Computed values

Q: What does RPBE on rescaled r²SCAN geometries give for interstitial S in Ta in Im-3m (under 1 bar each of H2S and H2, if no compound forms) (remark: not checked against measurements)?
A: The log10 of the solubility in S atoms per host atom (100 °C) is -6.1, the log10 of the solubility in S atoms per host atom (400 °C) is -4.5 and the log10 of the solubility in S atoms per host atom (800 °C) is -3.6.

Q: What does harmonic transition-state theory on RPBE//rev-vdW-DF2 give for the reaction Al(iPr-amd)* → Al* + iPr-amd* on Al/Cu-terminated η2-CuAl(001) (axes b < c < a) (iPr-amd: N,N'-diisopropylacetamidinate)?
A: The log10 of the forward rate constant in s⁻¹ (200 °C) is 3.4, the log10 of the forward rate constant in s⁻¹ (300 °C) is 5.0, the log10 of the forward rate constant in s⁻¹ (400 °C) is 6.1 and the log10 of the backward rate constant in s⁻¹ (300 °C, per site at unit coverages) is 1.5.

Task: estimate the HSE06-D3(BJ)//r²SCAN+rVV10 result for the etch step (*Si)(*SiH)2Si• + Br2(g) → (*Si)(*SiH)2SiBr + Br(g) (the dangling bond taking Br from Br2) on Si(110) with a monolayer of H (one on each outermost Si atom) (1.25 nm² surface cell) (remark: not checked against measurements; without the halogen atom's spin-orbit coupling).
Answer: reaction energy (from the separated reactants to the separated products) -1.48 eV and reaction energy (from the separated reactants to the adsorbed products, before desorption) -1.94 eV

Q: What does HSE06 ΔSCF on r²SCAN+rVV10 geometries give for an F atom (bonded to 3 La of the surface) of reacted F2 (split into 2 × F (on La)) on hydroxylated (0001) slab of hexagonal La₂O₃ (OH coverage: 10.0 nm⁻²) (θ = 0.83 nm⁻²) (remark: not checked against measurements; one of several forms of this termination; the surface is metastable, as it has a lower form; other products may be lower; a little less sure, as it converged slowly)?
A: The core-level F 1s binding-energy shift (relative to F bonded to F in gaseous F2) is -9.35 eV.

Task: estimate the PBEsol ΔSCF on r²SCAN geometries result for the Ga–Nb complex (Ga_Zr–Nb_Zr) in m-zirconia (charge 0, atom: O with 1 Ga at 2.02 Å, 1 Nb at 2.05 Å and 1 Zr at 2.13 Å, 2.0 Å from the defect) (remark: such values missed their lab check).
Answer: core-level O 1s binding-energy shift (relative to the same site in the perfect crystal) 0.05 eV and core-level O 1s binding-energy shift (relative to the mean over O's sites in the perfect crystal) -0.17 eV

Task: estimate the r²SCAN ΔSCF result for S on O's site next to Zn on Ga's site in beta-Ga2O3 in C2/m (charge +3, on the Ga site with 6 O at 1.94 to 2.08 Å and the O site with 4 Ga at 1.87 to 2.07 Å, atom: Zn with 4 O at 1.86 to 2.23 Å and 1 S at 2.31 Å, part of the defect) (remark: such values missed their lab check, which had only other elements).
Answer: core-level Zn 2p binding-energy shift (relative to Zn on Ga's site at charge -1) 2.20 eV, initial-state part of the Zn 2p shift (relative to Zn on Ga's site at charge -1) 2.84 eV and final-state (screening) part of the Zn 2p shift (relative to Zn on Ga's site at charge -1) -0.64 eV

Q: What does optB88-vdW//rev-vdW-DF2 give for the SiH₂I₂ adsorbate on a tetragonal WSi₂(112) slab with Si termination and a pre-existing Si adlayer of 14.5 atoms/nm² (surface cell area 1.24 nm²) (remark: the same calculation in rev-vdW-DF2 missed its lab check on clean surfaces; the surface itself rearranges; the layer rearranges into a lower form than its reference; an adsorbed state may be short-lived; the search may have missed a lower arrangement of the layer)?
A: The adsorption energy (negative if bound) is -0.94 eV and the change in adsorption energy from the clean surface (positive if weaker) is -0.24 eV.

Task: estimate the DFT (r2SCAN) result for B substituting for Si at the coincidence interface of B20 CoSi(001) with N-terminated TiN(111) (solute occupying the most compressed Si site, one per 1.15 nm², surface cells matched 6:15, rotated by 0°, TiN strained 1.5% and -2.4%) (remark: not checked against measurements; an idealized interface, with no sites tried inside the TiN; r2SCAN probably overstates its magnetism; may not be fully relaxed; the host has moments that may be an artifact; the interface was relaxed in a higher electronic state).
Answer: segregation energy from a substitutional site in bulk CoSi (negative if bound) -0.78 eV

Q: What does optB86b-vdW on r²SCAN geometries give for Ta migration by the vacancy mechanism in NbSi2 in P6222 (on Nb's site, paired with a vacancy of Nb) (remark: not checked against measurements; an upper bound; activation energies built on it missed their lab check)?
A: The migration barrier (in all three dimensions) is 4.84 eV and the top of the highest hop in which the guest moves (above the lowest guest-vacancy pair) is 4.73 eV.

Task: estimate the binary-encounter-Bethe (BEB) theory on G0W0 levels//ωB97X-D3(BJ) result for gaseous InMe(OSiH3) (name: methyl(siloxo)indium) (remark: not checked against measurements).
Answer: electron energy at the peak of the ionization cross section 73 eV

Q: What does HSE06 on r²SCAN geometries give for an O atom (bonded to 2 Ga and 1 Zn; 2.89 Å from the defect) at interstitial H (charge -1; as a hydroxyl; nearest metals Zn at 2.5 Å, Zn at 2.6 Å, Zn at 3.0 Å, Ga at 3.0 Å and Zn at 3.2 Å) in amorphous gallium-zinc oxide (1:1 Ga:Zn) (remark: such values missed their lab check; a learned potential made the glass; metals trap two of the electrons)?
A: The quadrupole coupling C_Q of ¹⁷O is 4.88 MHz.

Q: What does r²SCAN with a full core hole give for an O atom (neighbours Ga at 1.79 Å (which has 4 O), In at 2.13 Å (5 O), In at 2.17 Å (4 O); 2.68 Å from the defect) at an O vacancy (charge 0; the missing O was bonded to 1 In, 2 Ga and 1 Zn; nearest metals Ga at 1.5 Å, In at 1.9 Å, Zn at 2.0 Å, Ga at 2.4 Å and In at 3.2 Å) in In-Ga-Zn oxide (amorphous, 2:1:3 metal atomic ratio) (remark: such values missed their lab check; a learned potential made the glass)?
A: The shift of the onset of the O K-edge absorption (relative to the same atom without the defect) is -0.09 eV and the shift of the centroid of the O K-edge absorption (relative to the same atom without the defect) is -0.36 eV.

Task: estimate the hybrid DFT (HSE06) result for a vacancy on an O site in a stack of m-HfO₂(001) with Ti₃AlC(001) electrodes on both sides (interface 1, m-HfO₂ side, 4.1 Å from the electrode's surface plane, site bonded to 4 Hf, 7.5×10¹³ /cm²) (remark: one site in one model; includes a false magnetism of the electrode; not checked against measurements).
Answer: formation energy at the electrode's Fermi level (against O2 molecules) 6.01 eV, scavenging energy to move this site's O into the electrode (negative if favourable) (between the electrode's inner atoms) 2.02 eV, scavenging energy to move this site's O into the electrode (negative if favourable) (in a vacancy of C that the electrode already has) 0.74 eV and energy to move this site's O to the nearer interface (negative if favourable) 0.65 eV

Task: estimate the r²SCAN with half a core hole result for an O atom (neighbours Ga at 1.86 Å (which has 4 O), Ga at 1.89 Å (5 O), In at 2.10 Å (5 O); 2.72 Å from the defect) at an O vacancy (charge 0; the missing O was bonded to 2 Ga; nearest metals Ga at 1.6 Å, Ga at 1.7 Å, Ga at 2.6 Å, In at 3.3 Å and In at 3.5 Å) in amorphous In-Ga oxide (In:Ga = 1:2) (1 eV broadening, energy scale calibrated to ZnO's measured peak) (remark: such values missed their lab check; a learned potential made the glass).
Answer: onset of the O K-edge absorption (where the cross-section reaches 0.25 Mb) 532.46 eV, centroid of the O K-edge absorption (over 528 to 548 eV) 539.22 eV, peak energy of the O K-edge absorption (1st of 2 peaks) 534.9 eV and peak energy of the O K-edge absorption (2nd of 2 peaks) 546.2 eV

Task: estimate the rev-vdW-DF2 result for a 5-atom Pd cluster on α-cristobalite SiO2(101) with 4.9 F per nm² (lowest form found, unreacted with the surface) (remark: the same calculation in r2SCAN+rVV10 missed its lab check; an atom lies within the surface).
Answer: binding energy per atom against isolated adatoms (positive if bound) 1.35 eV and energy to detach one atom as an isolated adatom 1.80 eV

Q: What does r²SCAN+rVV10//rev-vdW-DF2 give for C₂H₂ on Al-terminated ZrAl₃(110) with the ZrAl₃-type (D0₂₃) structure (remark: the same calculation in rev-vdW-DF2 missed its lab check)?
A: The adsorption energy (negative if bound) is -2.78 eV and the formation energy (against CH4(g) and H2(g)) is 2.13 eV.